Q: What does r²SCAN give for an O atom (bonded to 1 In and 3 Zn; 2.53 Å from the defect) at an O vacancy holding one H (charge -1; as H on metal; the missing O was bonded to 2 In, 1 Ga and 1 Zn; nearest metals In at 2.1 Å, Ga at 2.1 Å, Zn at 2.2 Å, In at 2.3 Å and Zn at 3.3 Å) in InGaZnO4 in the amorphous state (remark: not checked against measurements; a learned potential made the glass; it may ionize in a larger cell; metals trap two of the electrons, and in HSE06 such forms are almost never as stable as charge +1; without the cell's charged background, about 0.2 eV higher per unit of positive charge; with the core hole its sign may differ)?
A: The initial-state O 1s core-level shift (CLS) from the mean O binding energy in the defect-free film is 0.22 eV and the O 1s binding energy shift in the initial-state approximation, relative to the same atom without the defect is 0.28 eV.